Q: What does DFT-r2SCAN give for Pd3Pt3Ge8 in P2/m (remark: doubtful: it includes the strain energy of another functional's geometry)?
A: The energy of mixing from Pt3Ge4 and Pd3Ge4 in the R-3m structure is -3.004 meV/atom.